First-principles data

When PaCsSb2 (P-3m1) is calculated with r2SCAN+rVV10, the average volume per atom is 39.9 A^3/atom.
We ran DFT-r2SCAN on TaRbTeO6 (Imma) and found that its theoretical density is 5.99 g cm⁻³, its formation energy ΔEcp relative to the most competing phases is -80 meV/atom and its cohesive energy Ec is 5.26 eV per atom.
When Ta7S12 (C2/m) is calculated with r2SCAN+rVV10 (remark: the magnetic order is undecided), the net spin moment is 0.00 μB/atom.
When TaSc2C2(01-13) surface (P-3m1) is calculated with DFT-r2SCAN, the work function Φ is 3.20 eV.
We ran r2SCAN+rVV10 on AgBa2TlTe3 (Cmce) and found that its net spin moment is 0.00 μB/atom.
We ran DFT-PBEsol on A15 IrMo3(210) surface and found that its E_surf is 3.15 J/m2.
When Ga7P7H3Cl3 (C2/m) (partner: Au(111), face: (0 0 1)) is calculated with r2SCAN+rVV10, the work of adhesion to Au(111) (r2SCAN+rVV10) is 0.27 J/m2, the ratio of work of adhesion to work of cohesion for the interface with Au(111) (DFT, r2SCAN+rVV10) is 0.11 and the r2SCAN+rVV10 interfacial energy with Au(111) is 1.05 J/m2.
We ran DFT-r2SCAN on AlTaNi2(110) surface (Fm-3m) (without spin polarization) and found that its E_surf is 2.20 J/m2.
When Pt2Ti3C2 (R-3m) is calculated with DFT-r2SCAN, the E_f is -0.89 eV per atom.
We ran DFT-r2SCAN on Ag2SiTe3(11-1) surface (Cc) and found that its E_surf is 0.28 J/m2.
When GeB4O7 (P-1) is calculated with DFT-HSE06, the computed band gap is 4.83 eV.
When Ag15HgMoO16AsS2Te4 (P1) is calculated with DFT-r2SCAN, the formation energy ΔEcp relative to the most competing phases is 38 meV/atom.
When Be2MgTe2Se (P3m1) is calculated with DFT-HSE06, the computed band gap is 2.93 eV.
We ran r2SCAN0 on In7Sc7PbGeF48 (P1) and found that its average volume per atom is 15.5 A^3/atom.
When NiMo3Ge3Si (R3) is calculated with DFT-r2SCAN, the G-modulus is 93 GPa and the elastic modulus is 239 GPa.
We ran r2SCAN+rVV10 on In10MgSe8S8 (R-3m) and found that its computed band gap is 0.59 eV.